Computed values

TiAl₂ (space group Cmmm, No. 65), randomly placed Ti atoms on Al sites, 6.2 per 100 lattice sites, or 9% of the Al sites, begun with parallel moments
functional: PBEsol
remark: relaxed without spin
mean size of an atom's magnetic moment: 0.00 μB
largest size of an atom's magnetic moment: 0.30 μB

a-Co₆₅Ta₃₅, melt-quenched, begun with parallel moments
functional: r²SCAN on PBEsol geometries
remark: from only two cells; some moments ended antiparallel, which may not be the lowest order; this functional tends to overestimate metals' moments; a learned potential made the glass
mean size of an atom's magnetic moment: 0.59 μB
largest size of an atom's magnetic moment: 1.73 μB